Simulation summary

- methylated amorphous SiO2 (a model of SiOCH), with 2.8 Si-CH3 and 1.4 OH per nm², reaction O-H* + SiH4 → O-SiH3* + H2, 1.45 nm² cell: r²SCAN+rVV10 (remark: one patch of a glass that a learned potential made; the slab may have a lower form) product-state length of the newly formed Si–O bond 1.64 Å
- non-crystalline SiCN hydrogenated to 21 at.% H (cell formula Si46N32C26H28), one HF molecule, guest stationary in the most stable position of one cell, its centre 2.01 Å from the nearest atom of the empty glass, nearest guest–host pair H–N at 1.62 Å: r²SCAN+rVV10 (remark: the glass is a bond-switching model; for the intact gas, which may also react with the glass) net charge of the molecule from Bader analysis -0.10 e, bond length of the molecule 1.000 Å, maximum host-atom displacement 0.29 Å, glass strain energy 0.13 eV
- Sn-substituted Ru(10-10) (one host atom replaced in the top layer): RPBE on rescaled rev-vdW-DF2 geometries (remark: the same calculation in rev-vdW-DF2 missed its lab check on pure metals) substitution energy referenced to solid α-Sn and solid Ru -1.60 eV, segregation energy relative to the equivalent site 4.6 Å below the surface (negative if this site is favored) -2.45 eV
- clean (111) surface of copper, diethyl sulfide adsorbed, 0.88 nm² surface unit cell: rev-vdW-DF2//r²SCAN+rVV10 (remark: this method missed its lab check on desorption) molecular adsorption energy, E(surface + molecule) − E(surface) − E(molecule) -0.95 eV
- gaseous V(OiPr)3⁺, cation of: triisopropoxovanadium: ωB97M-V//ωB97X-D3(BJ) ground-state spin multiplicity (2S + 1) 2
- amorphous InGaZnO4, Ga atom (bonded to 4 O; 3.57 Å from the defect) at an O vacancy holding one H (charge +1; as H on metal; the missing O was bonded to 3 In and 1 Zn; nearest metals Zn at 1.8 Å, In at 2.1 Å, In at 2.4 Å, In at 2.5 Å and Ga at 3.6 Å): LAK on r²SCAN geometries (remark: such values missed their lab check; a learned potential made the glass) quadrupole interaction constant C_Q of the ⁷¹Ga nucleus -12.4 MHz
- phosphorus atom replacing aluminum at the Σ3 [1-10](111) symmetric tilt grain boundary in RuAl of CsCl type, solute at the Al site with the most free volume, 1 atom per 0.62 nm²: r²SCAN (remark: not checked against measurements) impurity segregation energy with respect to a substitutional lattice site in bulk RuAl (negative if bound) 1.38 eV
- COS/NiAl(110) adsorption system with a bare substrate, coverage 1.08 per nm², reacted: split into CO (on Ni) and S (on Al and Ni), 1 S-C bond opened: rev-vdW-DF2 (remark: the same calculation in r2SCAN+rVV10 missed its lab check; other products may be lower) adsorption energy with surface reaction, referenced to the gas-phase molecule (exothermic negative) -2.43 eV
- amorphous oxide with a metal composition of In:Ga:Zn = 2:1:2, O atom (bonded to 2 Ga and 2 Zn; 3.01 Å from the defect) at interstitial H (charge +1; as a hydroxyl; nearest metals In at 2.5 Å, Ga at 2.7 Å, In at 2.7 Å, In at 2.9 Å and Ga at 2.9 Å): LAK on r²SCAN geometries (remark: such values missed their lab check; a learned potential made the glass) C_Q (e²qQ/h) of ¹⁷O 3.55 MHz
- amorphous SiN:H containing 20 at.% hydrogen (modeled as Si44N62H26), one HF molecule, at one cell's limiting aperture, a ring window of 9 Si and 9 N atoms, centered 1.58 Å from the closest atom of the undeformed glass, nearest contact H–N 1.40 Å: transition-state theory on r²SCAN+rVV10 (remark: not checked against measurements; the glass is a bond-switching model; for the intact gas, which may also react with the glass; uncertain by an order of magnitude or more; a real film may be far more permeable) base-10 logarithm of the gas permeability of that cell in mol/(m·s·Pa) at 200 °C in the dilute limit -14.5, base-10 logarithm of the gas permeability of that cell in mol/(m·s·Pa) at 400 °C in the dilute limit -14.8
- OH-terminated amorphous HfO2 (6.7 OH nm⁻²), reaction RuCpEt(CO)2 → Ru(C5H5)(CO)2* + Et* (RuCpEt(CO)2 = dicarbonyl(cyclopentadienyl)(ethyl)ruthenium), cell footprint 1.19 nm², gas pressure set to 10 Pa: transition-state theory on HSE06-D3(BJ)//r²SCAN+rVV10 (remark: r2SCAN+rVV10 missed its lab check on sticking probabilities; a lower path may exist; a structure isn't fully relaxed; one patch of a glass that a learned potential made; the product can fall back, so it assumes a further step that takes 1 s; the saddle may be that of another motion; with estimated vibrations) log10 of net reaction events per site per second at 150 °C, disregarding competing reactions -19.7, log10 of net reaction events per site per second at 250 °C, disregarding competing reactions -16.3, log10 of net reaction events per site per second at 350 °C, disregarding competing reactions -15.8, log10 of net reaction events per site per second at 450 °C, disregarding competing reactions -15.6
- Ge in place of one Ni atom 3.4 Å below the ferromagnetic Ni(100) surface: BEEF-vdW on rescaled rev-vdW-DF2 geometries (remark: the same calculation in rev-vdW-DF2 missed its lab check on pure metals) substitution energy of Ge for Ni relative to solid Ge and ferromagnetic bulk Ni -0.79 eV, segregation energy relative to the equivalent site 5.2 Å below the surface (negative if this site is favored) 0.03 eV
- a bilayer of WSSe (Se-W-S from the bottom) on MoSSe (Se-Mo-S from the bottom) in AbA CbC stacking, sites lettered from the bottom, anions in capitals, strained to a common lattice: LDA (remark: not checked against measurements) VBM relative to the vacuum level above -5.974 eV, conduction-band minimum (CBM) measured from the upper-surface vacuum level -5.063 eV
- extra Rh atom in organosilicate glass (SiCOH) with one methyl group to each Si, charge state q = 0, lowest-energy site per supercell, averaged over supercells: r²SCAN (remark: this method missed its lab check; the glass is a bond-switching model) separation of the rhodium atom from its closest neighbor 2.03 Å
- gaseous C2Cl4, name: tetrachloroethylene: B2GP-PLYP-D3(BJ)//ωB97X-D3(BJ) vertical ionisation energy (VIE) 9.36 eV, IE_ad 9.08 eV, adiabatic electron affinity 0.59 eV
- an adlayer of C2H5 on Co(0001), 0.85 nm² cell: r²SCAN+rVV10//rev-vdW-DF2 (remark: not checked against measurements) integral formation energy per adsorbate at 1.2 nm⁻², CH4(g)/H2(g) references 0.92 eV, integral formation energy per adsorbate at 2.4 nm⁻², CH4(g)/H2(g) references 1.03 eV, integral formation energy per adsorbate at 3.5 nm⁻², CH4(g)/H2(g) references 1.06 eV